Simulation summary

| Crystal | Symmetry | Case | Method | Remark | ΔE_sub [eV] |
|---|---|---|---|---|---|
| trigonal InSb (indium antimonide) | P3m1, No. 156 | point defect Au_{In}, 1/18 substitution | mBEEF | doubtful: it includes the strain energy of another functional's geometry | 0.70 |
| orthorhombic PbZrO3 (lead zirconate) | Imma, No. 74 | point defect Y_{Zr}, 1/6 substitution | vdW-DF-C09 | doubtful: it includes the strain energy of another functional's geometry | 2.24 |
| KNaC2 | Pnma | Rb substituting for K, 1 in 8 | PET-OMat-S (machine-learned potential) | - | 0.15 |
| hexagonal YZnSn | P63/mmc, No. 194 | point defect La_{Y} (next to 6 Zn), 1/12 substitution | DFT-HSE06 | - | -0.06 |
| monoclinic Pt3Cu8 | C2/m, No. 12 | point defect Al_{Pt} (next to 11 Cu and 1 Pt), 1/9 substitution | DFT-r2SCAN | - | -0.57 |
| SnGeS2Se2 | P21/m | In substituting for Sn, 1 in 4 | r2SCAN+rVV10 | - | 0.23 |
| monoclinic H6NC2OCl | P21/m, No. 11 | point defect Si_{N}, 1/4 substitution | DFT-PBEsol | doubtful: it includes the strain energy of another functional's geometry | 3.46 |
| trigonal TiCoSi | P31m, No. 157 | point defect Lu_{Ti}, 1/9 substitution | SCAN+rVV10 | doubtful: it includes the strain energy of another functional's geometry | 0.86 |
| tetragonal InGa2Al2P5 | I-4m2, No. 119 | point defect Sn_{Ga}, 1/6 substitution | DFT-HSE06 | - | 2.11 |
| monoclinic Ti4Zr2C5 | C2/m, No. 12 | point defect Nb_{Zr}, 1/6 substitution | DFT-r2SCAN | - | 0.84 |
| hexagonal Ba2Au2SnAs | P-6m2, No. 187 | point defect Ge_{As}, 1/4 substitution | DFT-r2SCAN | - | 1.07 |
| kesterite Ag2ZnGeSe4 | - | point defect Cl_{Se}, 1/16 substitution | AM05 | doubtful: it includes the strain energy of another functional's geometry | 0.11 |